DFT results

## Co6Zn3SnPb2 in Immm
MACE-MPA-0 (machine-learned potential) results
shear modulus (Hill average): 45.59 GPa
Young's modulus (Hill average): 122.6 GPa
highest zone-centre vibration of the computed cell: 210.1 cm⁻¹
energy of mixing from Co2ZnSn and Co2ZnPb in the Fm-3m structure: -0.421 meV/atom
Poisson's ratio (Hill average): 0.344
longitudinal speed of sound in a polycrystal: 4.244 km/s

## monoclinic Bi<sub>3</sub>Al<sub>3</sub>Cd<sub>2</sub>ZnS<sub>3</sub> in Cm, monoclinic
PBEsol results
shear modulus (Hill average): 20.07 GPa
Young's modulus (Hill average): 52.90 GPa
Poisson's ratio (Hill average): 0.318
longitudinal speed of sound in a polycrystal: 3.675 km/s
transverse speed of sound in a polycrystal: 1.898 km/s
elastic Debye temperature: 210.4 K

## triclinic H<sub>2</sub>InIBr<sub>4</sub> in P1, triclinic
MACE-MPA-0+D3(BJ) (machine-learned potential) results
shear modulus (Hill average): 4.92 GPa
Young's modulus (Hill average): 12.14 GPa
highest zone-centre vibration of the computed cell: 1856 cm⁻¹
energy of mixing from H2InI5 and H2InBr5 in the P1 structure: 7.466 meV/atom
Poisson's ratio (Hill average): 0.233

## Lu2MnCo2 in Immm
r2SCAN results
remark: doubtful
shear modulus (Hill average): 32.30 GPa
Young's modulus (Hill average): 86.67 GPa
Poisson's ratio (Hill average): 0.342
longitudinal speed of sound in a polycrystal: 3.668 km/s
transverse speed of sound in a polycrystal: 1.799 km/s
elastic Debye temperature: 232.2 K

## cubic Sc-Ag compound ScAg<sub>5</sub> in F-43m, cubic
SevenNet-0 (machine-learned potential) results
shear modulus (Hill average): 20.94 GPa
Young's modulus (Hill average): 58.30 GPa
elastic constant C11: 105.9 GPa
elastic constant C12: 81.87 GPa
elastic constant C44: 30.40 GPa
Poisson's ratio (Hill average): 0.392

## tetragonal strontium lithium aluminum silicide Sr<sub>2</sub>Li<sub>3</sub>Al<sub>4</sub>Si in P-4m2, tetragonal
MACE-MPA-0 (machine-learned potential) results
shear modulus (Hill average): 20.12 GPa
Young's modulus (Hill average): 51.35 GPa
elastic constant C11: 61.60 GPa
elastic constant C12: 29.48 GPa
elastic constant C13: 27.60 GPa
elastic constant C33: 52.73 GPa

## AgHg2InTe2Se2 in Fmm2
PET-MAD-S 1.6 (machine-learned potential) results
shear modulus (Hill average): 11.81 GPa
Young's modulus (Hill average): 32.40 GPa
highest zone-centre vibration of the computed cell: 184.9 cm⁻¹
energy of mixing from AgHg2InSe4 and AgHg2InTe4 in the I-42m structure: 9.911 meV/atom
Poisson's ratio (Hill average): 0.372
longitudinal speed of sound in a polycrystal: 2.925 km/s

## In3PTe2 in I4/mmm
MACE-MPA-0 (machine-learned potential) results
remark: doubtful: it relaxed to a cell whose proportions differ from the given one's by over 8%
shear modulus (Hill average): 18.36 GPa
Young's modulus (Hill average): 47.20 GPa
elastic constant C11: 92.22 GPa
elastic constant C12: 44.16 GPa
elastic constant C13: 25.83 GPa
elastic constant C33: 28.58 GPa

## rhombohedral RbTaO<sub>3</sub> (rubidium tantalate) in R-3, rhombohedral
MACE-MPA-0 (machine-learned potential) results
shear modulus (Hill average): 30.11 GPa
Young's modulus (Hill average): 77.64 GPa
elastic constant C11: 177.1 GPa
elastic constant C12: 90.00 GPa
elastic constant C13: 20.95 GPa
elastic constant C33: 56.35 GPa

## Pd3HfSe5 in R3
MACE-MPA-0 (machine-learned potential) results
shear modulus (Hill average): 18.24 GPa
Young's modulus (Hill average): 50.43 GPa
elastic constant C11: 108.7 GPa
elastic constant C12: 62.99 GPa
elastic constant C13: 64.65 GPa
elastic constant C33: 68.72 GPa

## CsCaAs in P4/nmm
PBEsol results
shear modulus (Hill average): 11.47 GPa
Young's modulus (Hill average): 29.31 GPa
elastic constant C11: 45.54 GPa
elastic constant C12: 7.22 GPa
elastic constant C13: 14.41 GPa

## cubic Sr-Au compound SrAu<sub>5</sub> in F-43m, cubic
PBEsol results
shear modulus (Hill average): 32.77 GPa
Young's modulus (Hill average): 89.77 GPa
elastic constant C11: 149.0 GPa
elastic constant C12: 97.96 GPa
elastic constant C44: 38.74 GPa
Drude plasma energy (mean over directions): 4.246 eV